{"formula": "As_Si near the interface of HfO2/SiO2 on Si0.75Ge0.25(001) strained to the lattice constant of Si", "case": "3.1 Å below interface 1 on the Si0.75Ge0.25 side, top SiO2/Si0.75Ge0.25(001) interface", "xc": "DFT-r2SCAN", "remark": "one site in one model; shallow levels aren't counted", "equilibrium defect charge state across the full band gap of Si0.75Ge0.25 [e]": 1}